Calculated properties

- wurtzite beryllium monoxide, B_{Be}, charge +1, atom: Be with 4 O at 1.63 to 1.72 Å, 2.7 Å from the defect: DFT (r2SCAN) net Bader charge on Be in the ground state 1.72 e, Bader charge difference Δq of Be (defective minus pristine crystal) 0.00 e